## single Au adatom at a square-microfacet (A-type) step on the Zn(0001) surface
transition-state theory on RPBE with r²SCAN+rVV10's prefactor results
remark: the same calculation in r2SCAN+rVV10 missed its lab check on barriers; probably depends on the cell's size; the prefactor is assumed, and may be tenfold off; only a scale, as the barrier is under 3 kT
step-down rate per path via exchange with a step-edge atom at 25 °C: 3e+11 s⁻¹
step-down rate per path via exchange with a step-edge atom at 100 °C: 4.1e+11 s⁻¹
step-down rate per path via exchange with a step-edge atom at 250 °C: 5.6e+11 s⁻¹
step-down rate per path via exchange with a step-edge atom at 400 °C: 6.8e+11 s⁻¹

## a single Mo adatom at a close-packed step of Nb(110)
transition-state theory on RPBE with PBEsol's prefactor results
remark: the same calculation in r2SCAN+rVV10 missed its lab check on barriers; the adatom is metastable, as it's lower once it enters or rearranges the surface; the slab's magnetism may be an artefact; the prefactor is assumed, and may be tenfold off
step-down rate per path via exchange with a step-edge atom at 25 °C: 8.7e+07 s⁻¹
step-down rate per path via exchange with a step-edge atom at 100 °C: 6.3e+08 s⁻¹
step-down rate per path via exchange with a step-edge atom at 250 °C: 6.1e+09 s⁻¹
step-down rate per path via exchange with a step-edge atom at 400 °C: 2.1e+10 s⁻¹

## single Cr adatom at a square-microfacet (A-type) step on the Cu(111) surface
transition-state theory on r²SCAN+rVV10 results
remark: this method missed its lab check on barriers; the prefactor is assumed, and may be tenfold off
step-down rate per path via exchange with a step-edge atom at 25 °C: 890 s⁻¹
step-down rate per path via exchange with a step-edge atom at 100 °C: 61000 s⁻¹
step-down rate per path via exchange with a step-edge atom at 250 °C: 7.6e+06 s⁻¹
step-down rate per path via exchange with a step-edge atom at 400 °C: 1.1e+08 s⁻¹

## single Rh atom adsorbed at a close-packed step of Ag(100)
transition-state theory on r²SCAN+rVV10 results
remark: this method missed its lab check on barriers; the adatom is metastable, as it's lower once it enters or rearranges the surface; the prefactor is assumed, and may be tenfold off
step-down rate per path via exchange with a step-edge atom at 25 °C: 5.5e+06 s⁻¹
step-down rate per path via exchange with a step-edge atom at 100 °C: 8.2e+07 s⁻¹
step-down rate per path via exchange with a step-edge atom at 250 °C: 1.8e+09 s⁻¹
step-down rate per path via exchange with a step-edge atom at 400 °C: 9.9e+09 s⁻¹

## single Al adatom at a square-microfacet (A-type) step on the Re(0001) surface
transition-state theory on r²SCAN+rVV10 results
remark: this method missed its lab check on barriers; the prefactor is assumed, and may be tenfold off
step-down rate per path via exchange with a step-edge atom at 25 °C: 45000 s⁻¹
step-down rate per path via exchange with a step-edge atom at 100 °C: 1.7e+06 s⁻¹
step-down rate per path via exchange with a step-edge atom at 250 °C: 1.1e+08 s⁻¹
step-down rate per path via exchange with a step-edge atom at 400 °C: 1.1e+09 s⁻¹

## lone Sn adatom on stepped Pd(111) at the B step (triangular microfacet)
transition-state theory on r²SCAN+rVV10 with PBEsol's prefactor results
remark: this method missed its lab check on barriers; the slab's magnetism may be an artefact; the prefactor is assumed, and may be tenfold off
step-down rate per path via exchange with a step-edge atom at 25 °C: 4.6e+08 s⁻¹
step-down rate per path via exchange with a step-edge atom at 100 °C: 2.4e+09 s⁻¹
step-down rate per path via exchange with a step-edge atom at 250 °C: 1.6e+10 s⁻¹
step-down rate per path via exchange with a step-edge atom at 400 °C: 4.6e+10 s⁻¹

## single Zr atom adsorbed at a close-packed step of W(110)
transition-state theory on r²SCAN+rVV10 results
remark: this method missed its lab check on barriers; the slab's magnetism may be an artefact; the prefactor is assumed, and may be tenfold off
step-down rate per path via exchange with a step-edge atom at 25 °C: 6.4e-19 s⁻¹
step-down rate per path via exchange with a step-edge atom at 100 °C: 8.6e-13 s⁻¹
step-down rate per path via exchange with a step-edge atom at 250 °C: 8.2e-06 s⁻¹
step-down rate per path via exchange with a step-edge atom at 400 °C: 0.061 s⁻¹

## a single Au adatom at a B step (with a triangular microfacet) of Rh(111)
transition-state theory on PBEsol results
remark: the same calculation in r2SCAN+rVV10 missed its lab check on barriers; the prefactor is assumed, and may be tenfold off
step-down rate per path via exchange with a step-edge atom at 25 °C: 0.039 s⁻¹
step-down rate per path via exchange with a step-edge atom at 100 °C: 20 s⁻¹
step-down rate per path via exchange with a step-edge atom at 250 °C: 24000 s⁻¹
step-down rate per path via exchange with a step-edge atom at 400 °C: 1.2e+06 s⁻¹

## single Zr adatom at a square-microfacet (A-type) step on the Al(111) surface
transition-state theory on RPBE with r²SCAN+rVV10's prefactor results
remark: the same calculation in r2SCAN+rVV10 missed its lab check on barriers; the adatom is metastable, as it's lower once it enters or rearranges the surface; the prefactor is assumed, and may be tenfold off; only a scale, as the barrier is under 3 kT
step-down rate per path via exchange with a step-edge atom at 250 °C: 1.2e+11 s⁻¹
step-down rate per path via exchange with a step-edge atom at 400 °C: 2.2e+11 s⁻¹

## single Hf atom adsorbed at a close-packed step of Ni(100)
transition-state theory on r²SCAN+rVV10 with RPBE's prefactor results
remark: this method missed its lab check on barriers; the adatom is metastable, as it's lower once it enters or rearranges the surface; the prefactor is assumed, and may be tenfold off
step-down rate per path via exchange with a step-edge atom at 25 °C: 47 s⁻¹
step-down rate per path via exchange with a step-edge atom at 100 °C: 6300 s⁻¹
step-down rate per path via exchange with a step-edge atom at 250 °C: 1.6e+06 s⁻¹
step-down rate per path via exchange with a step-edge atom at 400 °C: 3.6e+07 s⁻¹

## single Mo adatom at a square-microfacet (A-type) step on the Mg(0001) surface
transition-state theory on RPBE with r²SCAN+rVV10's prefactor results
remark: the same calculation in r2SCAN+rVV10 missed its lab check on barriers; the adatom is metastable, as it's lower once it enters or rearranges the surface; the prefactor is assumed, and may be tenfold off; only a scale, as the barrier is under 3 kT
step-down rate per path via exchange with a step-edge atom at 25 °C: 9.1e+11 s⁻¹
step-down rate per path via exchange with a step-edge atom at 100 °C: 1.1e+12 s⁻¹
step-down rate per path via exchange with a step-edge atom at 250 °C: 1.4e+12 s⁻¹
step-down rate per path via exchange with a step-edge atom at 400 °C: 1.6e+12 s⁻¹

## a single Zr adatom at a B step (with a triangular microfacet) of Ti(0001)
transition-state theory on r²SCAN+rVV10 with PBEsol's prefactor results
remark: this method missed its lab check on barriers; the prefactor is assumed, and may be tenfold off
step-down rate per path via exchange with a step-edge atom at 25 °C: 850 s⁻¹
step-down rate per path via exchange with a step-edge atom at 100 °C: 57000 s⁻¹
step-down rate per path via exchange with a step-edge atom at 250 °C: 7e+06 s⁻¹
step-down rate per path via exchange with a step-edge atom at 400 °C: 9.9e+07 s⁻¹

## single Mn adatom at a square-microfacet (A-type) step on the Au(111) surface
transition-state theory on r²SCAN+rVV10 results
remark: this method missed its lab check on barriers; the prefactor is assumed, and may be tenfold off; only a scale, as the barrier is under 3 kT
step-down rate per path via exchange with a step-edge atom at 25 °C: 7.8e+11 s⁻¹
step-down rate per path via exchange with a step-edge atom at 100 °C: 8.9e+11 s⁻¹
step-down rate per path via exchange with a step-edge atom at 250 °C: 1e+12 s⁻¹
step-down rate per path via exchange with a step-edge atom at 400 °C: 1.1e+12 s⁻¹

## a single Ti adatom at a B step (with a triangular microfacet) of Hf(0001)
transition-state theory on RPBE with PBEsol's prefactor results
remark: the same calculation in r2SCAN+rVV10 missed its lab check on barriers; functionals disagree on its spin; the prefactor is assumed, and may be tenfold off
step-down rate per path via exchange with a step-edge atom at 25 °C: 1e+07 s⁻¹
step-down rate per path via exchange with a step-edge atom at 100 °C: 1.2e+08 s⁻¹
step-down rate per path via exchange with a step-edge atom at 250 °C: 2e+09 s⁻¹
step-down rate per path via exchange with a step-edge atom at 400 °C: 9.7e+09 s⁻¹

## single Ti adatom at a square-microfacet (A-type) step on the Pt(111) surface
transition-state theory on r²SCAN+rVV10 with PBEsol's prefactor results
remark: this method missed its lab check on barriers; the program warned about an electronic state; the slab's magnetism may be an artefact; the prefactor is assumed, and may be tenfold off
step-down rate per path via exchange with a step-edge atom at 25 °C: 5.1e+10 s⁻¹
step-down rate per path via exchange with a step-edge atom at 100 °C: 1.2e+11 s⁻¹